At the HSE06+SOC level, p-type transport in HNa2O4P (space group P21/c) (remark: The holes are so heavy that they may hop rather than move in bands, which the calculation assumes) shows an absolute Seebeck coefficient S(T = 900 K) at doping level N = 1e+18 cm⁻³ of 864 μV K⁻¹, an absolute Seebeck coefficient S(T = 900 K) at doping level N = 1e+19 cm⁻³ of 666 μV K⁻¹, an absolute Seebeck coefficient S(T = 900 K) at doping level N = 1e+20 cm⁻³ of 468 μV K⁻¹ and an absolute Seebeck coefficient S(T = 900 K) at doping level N = 1e+21 cm⁻³ of 268 μV K⁻¹.
At the HSE06+SOC level, p-type transport in BaF6Ge2 (space group C2/c) shows an absolute Seebeck coefficient S(T = 900 K) at doping level N = 1e+18 cm⁻³ of 744 μV K⁻¹, an absolute Seebeck coefficient S(T = 900 K) at doping level N = 1e+19 cm⁻³ of 546 μV K⁻¹, an absolute Seebeck coefficient S(T = 900 K) at doping level N = 1e+20 cm⁻³ of 348 μV K⁻¹ and an absolute Seebeck coefficient S(T = 900 K) at doping level N = 1e+21 cm⁻³ of 157 μV K⁻¹.
At the HSE06+SOC level, conduction-band electrons in As4Sr3 (space group Fdd2) shows an absolute Seebeck coefficient S(T = 900 K) at doping level N = 1e+18 cm⁻³ of -639 μV K⁻¹, an absolute Seebeck coefficient S(T = 900 K) at doping level N = 1e+19 cm⁻³ of -464 μV K⁻¹, an absolute Seebeck coefficient S(T = 900 K) at doping level N = 1e+20 cm⁻³ of -274 μV K⁻¹ and an absolute Seebeck coefficient S(T = 900 K) at doping level N = 1e+21 cm⁻³ of -103 μV K⁻¹.
According to HSE06+SOC, p-type transport in H3KMgN2 (space group Pnma) has an absolute Seebeck coefficient S(T = 900 K) at doping level N = 1e+18 cm⁻³ of 740 μV K⁻¹, an absolute Seebeck coefficient S(T = 900 K) at doping level N = 1e+19 cm⁻³ of 542 μV K⁻¹, an absolute Seebeck coefficient S(T = 900 K) at doping level N = 1e+20 cm⁻³ of 342 μV K⁻¹ and an absolute Seebeck coefficient S(T = 900 K) at doping level N = 1e+21 cm⁻³ of 133 μV K⁻¹.
According to r2SCAN+SOC, conduction-band electrons in HPd3Tl (space group Pm-3m) (remark: The undoped crystal's own electrons and holes change the coefficient by 10 μV/K or more up to 10²¹ per cm³ at 300 K, up to 10²¹ at 600 K and up to 10²¹ at 900 K, and the second set's often at heavier doping and lower temperature too. Those values, of which some even have their sign reversed, hang on the overlap, and on giving electrons and holes the same relaxation time. r2SCAN can close a real gap. HSE06 gives these bands no gap) has an absolute Seebeck coefficient S(T = 900 K) at doping level N = 1e+18 cm⁻³ of 23 μV K⁻¹, an absolute Seebeck coefficient S(T = 900 K) at doping level N = 1e+19 cm⁻³ of 23 μV K⁻¹, an absolute Seebeck coefficient S(T = 900 K) at doping level N = 1e+20 cm⁻³ of 22 μV K⁻¹ and an absolute Seebeck coefficient S(T = 900 K) at doping level N = 1e+21 cm⁻³ of 14 μV K⁻¹.
At the r2SCAN+SOC level, p-type transport in P2PtSi3 (space group P1) (remark: The undoped crystal's own electrons and holes change the coefficient by 10 μV/K or more up to 10¹⁹ per cm³ at 900 K, and the second set's often at heavier doping and lower temperature too. Those values hang on the gap, and on giving electrons and holes the same relaxation time. r2SCAN usually makes a gap too narrow. HSE06 gives these bands a gap of 1.00 eV) shows an absolute Seebeck coefficient S(T = 900 K) at doping level N = 1e+18 cm⁻³ of 147 μV K⁻¹, an absolute Seebeck coefficient S(T = 900 K) at doping level N = 1e+19 cm⁻³ of 446 μV K⁻¹, an absolute Seebeck coefficient S(T = 900 K) at doping level N = 1e+20 cm⁻³ of 275 μV K⁻¹ and an absolute Seebeck coefficient S(T = 900 K) at doping level N = 1e+21 cm⁻³ of 119 μV K⁻¹.
At the HSE06+SOC level, conduction-band electrons in Cl3CuK2 (space group Pnma) shows an absolute Seebeck coefficient S(T = 900 K) at doping level N = 1e+18 cm⁻³ of -531 μV K⁻¹, an absolute Seebeck coefficient S(T = 900 K) at doping level N = 1e+19 cm⁻³ of -335 μV K⁻¹ and an absolute Seebeck coefficient S(T = 900 K) at doping level N = 1e+20 cm⁻³ of -154 μV K⁻¹.
At the HSE06+SOC level, conduction-band electrons in P5Tl (space group Pmc21) shows an absolute Seebeck coefficient S(T = 900 K) at doping level N = 1e+18 cm⁻³ of -680 μV K⁻¹, an absolute Seebeck coefficient S(T = 900 K) at doping level N = 1e+19 cm⁻³ of -482 μV K⁻¹, an absolute Seebeck coefficient S(T = 900 K) at doping level N = 1e+20 cm⁻³ of -288 μV K⁻¹ and an absolute Seebeck coefficient S(T = 900 K) at doping level N = 1e+21 cm⁻³ of -109 μV K⁻¹.
At the HSE06+SOC level, holes in Rb3PdF5 (space group P4/mbm) (remark: The holes are so heavy that they may hop rather than move in bands, which the calculation assumes) shows an absolute Seebeck coefficient S(T = 900 K) at doping level N = 1e+18 cm⁻³ of 857 μV K⁻¹, an absolute Seebeck coefficient S(T = 900 K) at doping level N = 1e+19 cm⁻³ of 659 μV K⁻¹, an absolute Seebeck coefficient S(T = 900 K) at doping level N = 1e+20 cm⁻³ of 461 μV K⁻¹ and an absolute Seebeck coefficient S(T = 900 K) at doping level N = 1e+21 cm⁻³ of 260 μV K⁻¹.
According to r2SCAN+SOC, conduction-band electrons in pyrite-type N2Pd (remark: The undoped crystal's own electrons and holes change the coefficient by 10 μV/K or more up to 10²⁰ per cm³ at 300 K, up to 10²¹ at 600 K and up to 10²¹ at 900 K, and the second set's often at heavier doping and lower temperature too. Those values, of which some even have their sign reversed, hang on the gap, and on giving electrons and holes the same relaxation time. r2SCAN usually makes a gap too narrow. HSE06 gives these bands a gap of 0.16 eV) has an absolute Seebeck coefficient S(T = 900 K) at doping level N = 1e+18 cm⁻³ of 11 μV K⁻¹, an absolute Seebeck coefficient S(T = 900 K) at doping level N = 1e+19 cm⁻³ of 9 μV K⁻¹, an absolute Seebeck coefficient S(T = 900 K) at doping level N = 1e+20 cm⁻³ of -2 μV K⁻¹ and an absolute Seebeck coefficient S(T = 900 K) at doping level N = 1e+21 cm⁻³ of -66 μV K⁻¹.
At the HSE06+SOC level, electrons in Cs2LiNbS4 (space group P-1) shows an absolute Seebeck coefficient S(T = 900 K) at doping level N = 1e+18 cm⁻³ of -756 μV K⁻¹, an absolute Seebeck coefficient S(T = 900 K) at doping level N = 1e+19 cm⁻³ of -557 μV K⁻¹, an absolute Seebeck coefficient S(T = 900 K) at doping level N = 1e+20 cm⁻³ of -360 μV K⁻¹ and an absolute Seebeck coefficient S(T = 900 K) at doping level N = 1e+21 cm⁻³ of -168 μV K⁻¹.
According to HSE06+SOC, electrons in SrTeS2 (space group C2/c) has an absolute Seebeck coefficient S(T = 900 K) at doping level N = 1e+18 cm⁻³ of -631 μV K⁻¹, an absolute Seebeck coefficient S(T = 900 K) at doping level N = 1e+19 cm⁻³ of -435 μV K⁻¹, an absolute Seebeck coefficient S(T = 900 K) at doping level N = 1e+20 cm⁻³ of -252 μV K⁻¹ and an absolute Seebeck coefficient S(T = 900 K) at doping level N = 1e+21 cm⁻³ of -124 μV K⁻¹.
According to HSE06+SOC, conduction-band electrons in BNa3O3 (space group P21/c) has an absolute Seebeck coefficient S(T = 900 K) at doping level N = 1e+18 cm⁻³ of -551 μV K⁻¹, an absolute Seebeck coefficient S(T = 900 K) at doping level N = 1e+19 cm⁻³ of -354 μV K⁻¹ and an absolute Seebeck coefficient S(T = 900 K) at doping level N = 1e+20 cm⁻³ of -170 μV K⁻¹.
According to r2SCAN+SOC, p-type transport in Cr2K2O8Pb (space group R-3m) (remark: The holes are so heavy that they may hop rather than move in bands, which the calculation assumes) has an absolute Seebeck coefficient S(T = 900 K) at doping level N = 1e+18 cm⁻³ of 833 μV K⁻¹, an absolute Seebeck coefficient S(T = 900 K) at doping level N = 1e+19 cm⁻³ of 634 μV K⁻¹, an absolute Seebeck coefficient S(T = 900 K) at doping level N = 1e+20 cm⁻³ of 436 μV K⁻¹ and an absolute Seebeck coefficient S(T = 900 K) at doping level N = 1e+21 cm⁻³ of 234 μV K⁻¹.
According to HSE06+SOC, p-type transport in Ge2S3Se (space group Cm) has an absolute Seebeck coefficient S(T = 900 K) at doping level N = 1e+18 cm⁻³ of 786 μV K⁻¹, an absolute Seebeck coefficient S(T = 900 K) at doping level N = 1e+19 cm⁻³ of 588 μV K⁻¹, an absolute Seebeck coefficient S(T = 900 K) at doping level N = 1e+20 cm⁻³ of 390 μV K⁻¹ and an absolute Seebeck coefficient S(T = 900 K) at doping level N = 1e+21 cm⁻³ of 192 μV K⁻¹.
At the HSE06+SOC level, holes in PbVO3Cl (space group Pnma) shows an absolute Seebeck coefficient S(T = 900 K) at doping level N = 1e+18 cm⁻³ of 800 μV K⁻¹, an absolute Seebeck coefficient S(T = 900 K) at doping level N = 1e+19 cm⁻³ of 602 μV K⁻¹, an absolute Seebeck coefficient S(T = 900 K) at doping level N = 1e+20 cm⁻³ of 404 μV K⁻¹ and an absolute Seebeck coefficient S(T = 900 K) at doping level N = 1e+21 cm⁻³ of 209 μV K⁻¹.
At the HSE06+SOC level, holes in SrMg3Si2 (space group C2/m) shows an absolute Seebeck coefficient S(T = 900 K) at doping level N = 1e+18 cm⁻³ of 39 μV K⁻¹, an absolute Seebeck coefficient S(T = 900 K) at doping level N = 1e+19 cm⁻³ of 38 μV K⁻¹, an absolute Seebeck coefficient S(T = 900 K) at doping level N = 1e+20 cm⁻³ of 37 μV K⁻¹ and an absolute Seebeck coefficient S(T = 900 K) at doping level N = 1e+21 cm⁻³ of 24 μV K⁻¹.
At the HSE06+SOC level, holes in Ca3Ga3SbSi2O14 (space group P321) (remark: The holes are so heavy that they may hop rather than move in bands, which the calculation assumes) shows an absolute Seebeck coefficient S(T = 900 K) at doping level N = 1e+18 cm⁻³ of 876 μV K⁻¹, an absolute Seebeck coefficient S(T = 900 K) at doping level N = 1e+19 cm⁻³ of 677 μV K⁻¹, an absolute Seebeck coefficient S(T = 900 K) at doping level N = 1e+20 cm⁻³ of 479 μV K⁻¹ and an absolute Seebeck coefficient S(T = 900 K) at doping level N = 1e+21 cm⁻³ of 280 μV K⁻¹.
At the HSE06+SOC level, conduction-band electrons in pyrite-type FeSe2 shows an absolute Seebeck coefficient S(T = 900 K) at doping level N = 1e+18 cm⁻³ of -530 μV K⁻¹, an absolute Seebeck coefficient S(T = 900 K) at doping level N = 1e+19 cm⁻³ of -334 μV K⁻¹ and an absolute Seebeck coefficient S(T = 900 K) at doping level N = 1e+20 cm⁻³ of -154 μV K⁻¹.
According to HSE06+SOC, electrons in rock-salt ScP (space group Fm-3m) has an absolute Seebeck coefficient S(T = 900 K) at doping level N = 1e+18 cm⁻³ of -13 μV K⁻¹, an absolute Seebeck coefficient S(T = 900 K) at doping level N = 1e+19 cm⁻³ of -13 μV K⁻¹, an absolute Seebeck coefficient S(T = 900 K) at doping level N = 1e+20 cm⁻³ of -14 μV K⁻¹ and an absolute Seebeck coefficient S(T = 900 K) at doping level N = 1e+21 cm⁻³ of -22 μV K⁻¹.
At the HSE06+SOC level, conduction-band electrons in Th3P4-type Sb4Th3 shows an absolute Seebeck coefficient S(T = 900 K) at doping level N = 1e+18 cm⁻³ of 12 μV K⁻¹, an absolute Seebeck coefficient S(T = 900 K) at doping level N = 1e+19 cm⁻³ of -1 μV K⁻¹, an absolute Seebeck coefficient S(T = 900 K) at doping level N = 1e+20 cm⁻³ of -91 μV K⁻¹ and an absolute Seebeck coefficient S(T = 900 K) at doping level N = 1e+21 cm⁻³ of -93 μV K⁻¹.
At the r2SCAN+SOC level, electrons in Sn6SiO8 (space group P63mc) shows an absolute Seebeck coefficient S(T = 900 K) at doping level N = 1e+18 cm⁻³ of -648 μV K⁻¹, an absolute Seebeck coefficient S(T = 900 K) at doping level N = 1e+19 cm⁻³ of -450 μV K⁻¹, an absolute Seebeck coefficient S(T = 900 K) at doping level N = 1e+20 cm⁻³ of -254 μV K⁻¹ and an absolute Seebeck coefficient S(T = 900 K) at doping level N = 1e+21 cm⁻³ of -70 μV K⁻¹.
According to r2SCAN+SOC, p-type transport in CaSiZn (space group P63/mmc) (remark: The undoped crystal's own electrons and holes change the coefficient by 10 μV/K or more up to 10²⁰ per cm³ at 300 K, up to 10²⁰ at 600 K and up to 10²⁰ at 900 K, and the second set's often at heavier doping and lower temperature too. Those values, of which some even have their sign reversed, hang on the overlap, and on giving electrons and holes the same relaxation time. r2SCAN can close a real gap. HSE06 gives these bands no gap) has an absolute Seebeck coefficient S(T = 900 K) at doping level N = 1e+18 cm⁻³ of -25 μV K⁻¹, an absolute Seebeck coefficient S(T = 900 K) at doping level N = 1e+19 cm⁻³ of -24 μV K⁻¹, an absolute Seebeck coefficient S(T = 900 K) at doping level N = 1e+20 cm⁻³ of -16 μV K⁻¹ and an absolute Seebeck coefficient S(T = 900 K) at doping level N = 1e+21 cm⁻³ of 39 μV K⁻¹.
At the r2SCAN+SOC level, conduction-band electrons in As2Ca3P (space group P-62m) (remark: The undoped crystal's own electrons and holes change the coefficient by 10 μV/K or more up to 10¹⁹ per cm³ at 300 K, up to 10¹⁹ at 600 K and up to 10²⁰ at 900 K, and the second set's often at heavier doping and lower temperature too. Those values hang on the gap, and on giving electrons and holes the same relaxation time. r2SCAN usually makes a gap too narrow. HSE06 gives these bands a gap of 0.37 eV) shows an absolute Seebeck coefficient S(T = 900 K) at doping level N = 1e+18 cm⁻³ of -155 μV K⁻¹, an absolute Seebeck coefficient S(T = 900 K) at doping level N = 1e+19 cm⁻³ of -169 μV K⁻¹, an absolute Seebeck coefficient S(T = 900 K) at doping level N = 1e+20 cm⁻³ of -202 μV K⁻¹ and an absolute Seebeck coefficient S(T = 900 K) at doping level N = 1e+21 cm⁻³ of -77 μV K⁻¹.